| Formula | Space group | Case | Functional | Remark | Result |
|---|---|---|---|---|---|
| Zr5Si3 | Fmmm | tungsten atom occupying a zirconium lattice site (W_Zr) (14-fold site), 1 in 20 | TM | doubtful: it includes the strain energy of another functional's geometry | substitution energy 0.49 eV |
| CoGaGe (100) | P4/nmm | 3.9 Å film | DFT-LDA | - | E_vac − E_F 4.73 eV |
| Nb3V (110) | Fm-3m | 6.8 Å film | r²SCAN | - | computed VBM–CBM gap 0.00 eV |
| Ti5Ru6Sb | Immm | - | r²SCAN | - | computed VBM–CBM gap 0.00 eV |
| ordered In0.6Al0.4P0.6Sb0.4 (11-20) | R3m | 4.2 Å film | AM05 | - | computed VBM–CBM gap 1.70 eV |
| ordered NbAs0.25P0.75 | Pmm2 | neutral vacant niobium site (Va_Nb) (site 6 of 6), 32-atom cell, from the pure elements | r²SCAN | - | energy of formation 4.61 eV |
| PdFePt5 | Cm | - | SCAN+rVV10 | - | magnetization M 0.71 μ_B/atom |
| CuC4NH3I | P-1 | Ag substituting for Cu, 1 in 4 | PET-OMat-S+D3(BJ) (machine-learned potential) | - | substitution energy 0.11 eV |
| LaRu2Zn2C | P4/mmm | neutral vacant ruthenium site (Va_Ru), 24-atom cell | GGA-PBEsol | - | mean density of states in a window of roughly ±0.4 eV centred on E_F 0.500 states/eV per atom |
| Ba2AgSbO6 | I4/m | - | vdW-DF-cx | - | computed E_g^dir 0.930 eV |
| Hf2FeIn | P4/mmm | (110) surface, 10.7 Å film | mBEEF | - | E_vac − E_F 4.19 eV |
| TaSe2H | R3m | - | LAK | doubtful: it includes the strain energy of another functional's geometry | ΔH_f -0.75 eV per atom |
| AlNbO4 | F-43m | nitrogen atom occupying an oxygen lattice site (N_O), 1 in 16 | MS-PBEl | - | total magnetic moment per cell 1 Bohr magnetons |
| Y8SnSb3Te4 | R-3m | - | HSE | - | mean density of states in a window of roughly ±0.4 eV centred on E_F 0.292 states/eV per atom |
| SrPbSe2 (110) | P4/mmm | 18.4 Å film | GGA-PBEsol | - | ionization potential 4.27 eV |
| Ca2PtAs2 | C2/m | - | r²SCAN | - | shortest interatomic distance d_min 2.460 Å |